Zn₂Ga₅Al₄ [P1̄]
functional: r²SCAN
Im ε_inter at ħω = 0.5 eV: 286
Im ε_inter at ħω = 0.75 eV: 115
Im ε_inter at ħω = 1 eV: 65
Im ε_inter at ħω = 1.25 eV: 51
Im ε_inter at ħω = 1.5 eV: 41
Im ε_inter at ħω = 2 eV: 19

CrO(AsO₄) [P2₁/c]
functional: r²SCAN+U+rVV10
mean Bader effective charge QB of Cr: 2.19 e
mean Bader effective charge QB of As: 2.85 e
mean Bader effective charge QB of O: -1.01 e

CaPtAl4 [Cmcm]
functional: r²SCAN
⟨V_Bader⟩(Ca): 13.5 Å3
⟨V_Bader⟩(Pt): 37.1 Å3
⟨V_Bader⟩(Al): 15.4 Å3

Rb₆Au₃ICl₂ [C2/m]
functional: r²SCAN+rVV10
formation energy from the elements: -1.1 eV/atom

HfGe [Fm-3m]
functional: r²SCAN
unscreened Drude plasma energy: 3.27 eV
energy of the lowest plasmon mode: 18.43 eV
solar absorptance at zero transmittance: 48 %
daylight transmittance of a 10 nm film: 25 %
⟨ε2^inter⟩ (800–2500 nm): 28

CsLiCu₂I₄ [I222]
functional: r²SCAN+rVV10
electron effective mass along a: 0.51 m_e
b-axis electron effective mass: 0.65 m_e
electron mass parallel to the c-axis: 0.80 m_e

Li₂PbThBr₈ [P1̄]
functional: r²SCAN+rVV10
formation energy from the elements: -1.6 eV/atom

Zr4CoCu [P4/mcc]
functional: r²SCAN
net magnetization: 0.0 μ_B/atom

KNb₅O₁₃ [Pbcm]
functional: r²SCAN
energy separation between the two highest valence bands: 0.00 eV

RaSrMnWO₆ [F4̄3m]
functional: r²SCAN+U
energy above hull (E_hull): 29 meV per atom
volumetric mass density: 7.80 g/cm^3

C₈H₄Cl₂CuN₂S₄ [C2/m]
functional: r²SCAN+rVV10
mean Bader effective charge QB of Cu: 1.01 e
mean Bader effective charge QB of C: 0.12 e
mean Bader effective charge QB of N: -1.29 e
mean Bader effective charge QB of H: 0.17 e
mean Bader effective charge QB of S: 0.31 e
mean Bader effective charge QB of Cl: -0.64 e

Sc₂Pd₃Al [P3̄m1]
functional: r²SCAN
reflectance at 450 nm: 29 %
reflectance at 550 nm: 36 %
reflectance at 633 nm: 63 %
reflectance at 650 nm: 66 %

La₁₀Ge₃Sb₃ [P6̄2m]
functional: r²SCAN
interstitial electron count per f.u.: 0.12

Fr2LiMoI6 [Fm-3m]
functional: r²SCAN+U+rVV10
me*: 0.77 m_e

ScVO₂(SeO₃)₂ [P2₁/c]
functional: r²SCAN
Pugh ratio (K/G): 1.53
vl: 4.67 km s⁻¹
S-wave velocity VS: 2.76 km s⁻¹
average elastic wave velocity vm: 3.06 km s⁻¹
Debye temperature θD: 372 K
κ_min: 0.95 W/(m·K)

BaIrO4 [P-1]
functional: r²SCAN
DOS effective mass md* of the conduction band: 15 m_e
conduction band effective density of states Nc at 300 K: 1.4e+21 cm^-3
energy difference from the first conduction band to the next with the same spin: 0.01 eV
effective hole mass: 17 m_e
m*_DOS,h: 15 m_e
effective density of states for holes at T = 300 K: 1.4e+21 cm^-3

Tl₃Mg₂F₇ [I4/mmm]
functional: r²SCAN
formation energy from the elements: -2.9 eV/atom

BaNi3 [R-3m]
functional: r²SCAN
remark: metallic, and in good metals electrons carry most of the heat
Pugh ratio (K/G): 2.45
vl: 4.25 km s⁻¹
S-wave velocity VS: 2.18 km s⁻¹
average elastic wave velocity vm: 2.44 km s⁻¹
Debye temperature θD: 272 K
κ_min: 0.67 W/(m·K)

Ba4In2Am2O11 [Amm2]
functional: r²SCAN
Am spin moment magnitude (with SOC): 4.35 Bohr magnetons

RbAg2Zn2Br7 [R32]
functional: r²SCAN+rVV10
conduction-band effective mass parallel to the ab plane: 0.34 m_e
electron mass parallel to the c-axis: 0.55 m_e

CaMg₇Si₈O₂₄ [P1]
functional: r²SCAN
electron occupation of the 3p subshell per silicon atom: 0.9
barycentre of the filled part of the Si 3p band referenced to the valence band edge Ev: -4.34 eV
electron occupation of the 2p subshell per oxygen atom: 5.3
barycentre of the filled part of the O 2p band referenced to the valence band edge Ev: -2.53 eV

CaPtInSn [C2/m]
functional: r²SCAN
plasma energy: 4.22 eV
rms electron group velocity at EF: 7.26 ×10⁵ m/s
interconnect figure of merit ρλ: 21.5 ×10⁻¹⁶ Ω m²
min. plasma freq.: 3.79 eV
ωp,max: 4.91 eV
ρλ along the most favorable axis: 16.1 ×10⁻¹⁶ Ω m²

KCu2NbSe4 [Ama2]
functional: r²SCAN+rVV10
⟨V_Bader⟩(K): 23.2 Å3
⟨V_Bader⟩(Cu): 14.5 Å3
⟨V_Bader⟩(Nb): 14.8 Å3
⟨V_Bader⟩(Se): 33.7 Å3

Ba₇ZnBi₂O₂ [I4/mmm]
functional: r²SCAN+rVV10
density of states at the Fermi energy including spin-orbit interaction: 0.18 per eV per atom